Q: What does optB88-vdW give for Ca3Au4Ge2 (C2/m)?
A: The near-Fermi-level density of states (DOS, window half-width ≈ 0.2 eV) is 0.438 states/eV per atom.

Q: What does GAM give for Sc4PdCu2Ga (R-3m)?
A: The near-Fermi-level density of states (DOS, window half-width ≈ 0.2 eV) is 0.852 states/eV per atom.

Q: What does HSE06 hybrid DFT give for ZrRhAu (I4mm)?
A: The near-Fermi-level density of states (DOS, window half-width ≈ 0.2 eV) is 0.430 states/eV per atom and the average Fermi velocity is 3.190 10⁵ m/s.

Q: What does r2SCAN meta-GGA give for the (100) surface of B19 NbPt (6.9 Å slab)?
A: The near-Fermi-level density of states (DOS, window half-width ≈ 0.2 eV) is 1.055 states/eV per atom.

Q: What does DFT (PBEsol) give for the (010) surface of In2BiTe (Cmcm) (8.9 Å slab) (remark: doubtful)?
A: The near-Fermi-level density of states (DOS, window half-width ≈ 0.2 eV) is 0.366 states/eV per atom.

Task: estimate the HLE17 result for the (100) surface of Y3PSb2 (I4/mmm) (8.4 Å film).
Answer: near-Fermi-level density of states (DOS, window half-width ≈ 0.2 eV) 0.168 states/eV per atom

Task: estimate the HSE06 hybrid DFT result for the (110) surface of Fe2GeSi (P4/mmm) (3.9 Å film).
Answer: near-Fermi-level density of states (DOS, window half-width ≈ 0.2 eV) 0.199 states/eV per atom, spin polarisation of the electronic states near the Fermi level 45.51 % and highest spin moment of any atom 2.642 μ_B

Task: estimate the HISS result for the (101) surface of Pt5Zn4Ga (P4/mmm) (11.2 Å slab).
Answer: near-Fermi-level density of states (DOS, window half-width ≈ 0.2 eV) 0.249 states/eV per atom

Task: estimate the DFT-LDA result for the (001) surface of MnNi2 (I4_1/amd) (10.8 Å slab).
Answer: near-Fermi-level density of states (DOS, window half-width ≈ 0.2 eV) 1.087 states/eV per atom, spin polarisation of the electronic states near the Fermi level 38.75 % and highest spin moment of any atom 3.539 μ_B

Q: What does DFT (PBEsol) give for the (100) surface of Cu2In2Sb (C2/m) (12.9 Å slab)?
A: The near-Fermi-level density of states (DOS, window half-width ≈ 0.2 eV) is 0.459 states/eV per atom.

Task: estimate the optPBE-vdW result for the (100) surface of Zr2Zn3 (Fdd2) (4.6 Å slab).
Answer: near-Fermi-level density of states (DOS, window half-width ≈ 0.2 eV) 0.931 states/eV per atom

Q: What does HISS give for the (001) surface of Ni2Cu (I41/amd) (5.2 Å film)?
A: The near-Fermi-level density of states (DOS, window half-width ≈ 0.2 eV) is 0.158 states/eV per atom, the spin polarisation of the electronic states near the Fermi level is 9.71 % and the highest spin moment of any atom is 0.948 μ_B.

Q: What does r2SCAN meta-GGA give for the (10-10) surface of K2AlF6 (P-3m1) (9.7 Å film) (remark: doubtful: a missing or small moment may come from starting with too little spin, or none)?
A: The near-Fermi-level density of states (DOS, window half-width ≈ 0.2 eV) is 1.475 states/eV per atom.

Task: estimate the SG4 result for the (001) surface of UWC2 (Pnma) (16.5 Å film).
Answer: near-Fermi-level density of states (DOS, window half-width ≈ 0.2 eV) 1.056 states/eV per atom

Task: estimate the HISS result for the (10-10) surface of Sc3Pt2Sn3 (P-62m) (19.3 Å film).
Answer: near-Fermi-level density of states (DOS, window half-width ≈ 0.2 eV) 0.362 states/eV per atom

Q: What does PBEsol+D4 give for the (001) surface of NpS (Fm-3m) (8.1 Å slab)?
A: The near-Fermi-level density of states (DOS, window half-width ≈ 0.2 eV) is 3.384 states/eV per atom, the spin polarisation of the electronic states near the Fermi level is 88.55 % and the highest spin moment of any atom is 3.366 μ_B.

Task: estimate the HSE03 result for the (10-10) surface of Pd6Ge2Sb (P-62m) (18.5 Å slab).
Answer: near-Fermi-level density of states (DOS, window half-width ≈ 0.2 eV) 0.175 states/eV per atom

Q: What does MS0 give for the (110) surface of Ta4Mo5 (I4/mmm) (6.8 Å slab)?
A: The near-Fermi-level density of states (DOS, window half-width ≈ 0.2 eV) is 1.041 states/eV per atom.

Task: estimate the DFT-LDA result for the (010) surface of Mg2Ag3In (Cmmm) (6.9 Å slab).
Answer: near-Fermi-level density of states (DOS, window half-width ≈ 0.2 eV) 0.357 states/eV per atom

Task: estimate the r2SCAN meta-GGA result for the (110) surface of CaMgYZn (P4mm) (5.0 Å film).
Answer: near-Fermi-level density of states (DOS, window half-width ≈ 0.2 eV) 0.630 states/eV per atom

Q: What does DFT (PBEsol) give for the (001) surface of Zr6NO2 (Pnnm) (4.9 Å slab)?
A: The near-Fermi-level density of states (DOS, window half-width ≈ 0.2 eV) is 0.654 states/eV per atom.

Task: estimate the r2SCAN meta-GGA result for the (100) surface of BaMg2AgZn (I4mm) (9.1 Å slab).
Answer: near-Fermi-level density of states (DOS, window half-width ≈ 0.2 eV) 0.584 states/eV per atom

Q: What does DFT (PBEsol) give for the (11-20) surface of Ti2WMoC4 (R3m) (4.6 Å slab)?
A: The near-Fermi-level density of states (DOS, window half-width ≈ 0.2 eV) is 0.497 states/eV per atom.

Task: estimate the DFT (PBEsol) result for a (10-11)-cut slab of YSi2 (approximately 8 Å thick, with Sn on the outermost Si sites).
Answer: near-Fermi-level density of states (DOS, window half-width ≈ 0.2 eV) 0.466 states/eV per atom

Q: What does DFT-LDA give for HgZnSeTe (Pmn2_1)?
A: The near-Fermi-level density of states (DOS, window half-width ≈ 0.2 eV) is 0.018 states/eV per atom.

Q: What does r2SCAN+rVV10 give for the (010) surface of Fe2PtNi4 (Cm) (6.4 Å slab)?
A: The near-Fermi-level density of states (DOS, window half-width ≈ 0.2 eV) is 0.773 states/eV per atom, the spin polarisation of the electronic states near the Fermi level is -63.09 % and the highest spin moment of any atom is 3.336 μ_B.

Task: estimate the HSE06 hybrid DFT result for the (10-10) surface of Zr2TiAl3 (P63/mmc) (4.7 Å film).
Answer: near-Fermi-level density of states (DOS, window half-width ≈ 0.2 eV) 0.962 states/eV per atom

Task: estimate the HSE06 hybrid DFT result for Ni3Sn-type UPt3.
Answer: near-Fermi-level density of states (DOS, window half-width ≈ 0.2 eV) 0.523 states/eV per atom, spin polarisation of the electronic states near the Fermi level 68.74 % and highest spin moment of any atom 1.601 μ_B
In the lab, it shows an ordered moment of 0.02 μB (for U, neutron diffraction).

Q: What does DFT (PBEsol) give for the (10-10) surface of Mg4Pd2Ag3 (P-3m1) (11.7 Å film)?
A: The near-Fermi-level density of states (DOS, window half-width ≈ 0.2 eV) is 0.392 states/eV per atom.

Q: What does r2SCAN+rVV10 give for the (010) surface of NiCu5 (Amm2) (3.8 Å slab)?
A: The near-Fermi-level density of states (DOS, window half-width ≈ 0.2 eV) is 0.416 states/eV per atom, the spin polarisation of the electronic states near the Fermi level is -13.66 % and the highest spin moment of any atom is 0.652 μ_B.

Q: What does HSE06 hybrid DFT give for the (010) surface of Ta3Mo2Rh (Cmmm) (6.7 Å slab)?
A: The near-Fermi-level density of states (DOS, window half-width ≈ 0.2 eV) is 0.666 states/eV per atom.

Q: What does HISS give for Y2Ni2Se (R-3m)?
A: The near-Fermi-level density of states (DOS, window half-width ≈ 0.2 eV) is 0.309 states/eV per atom, the spin polarisation of the electronic states near the Fermi level is 4.50 % and the highest spin moment of any atom is 0.501 μ_B.